First-principles data

Gd3Ta2N6 (I4/mmm) / r2SCAN meta-GGA / cell volume per atom 14.0 A^3/atom
CaSn(PO4)2 (No. 15) / r2SCAN meta-GGA / cell volume per atom 12.6 A^3/atom
NdOI (No. 129) / r²SCAN+rVV10 / cell volume per atom 25.4 A^3/atom
Ta6V3Co3C2 (No. 44) / r2SCAN meta-GGA / cell volume per atom 13.5 A^3/atom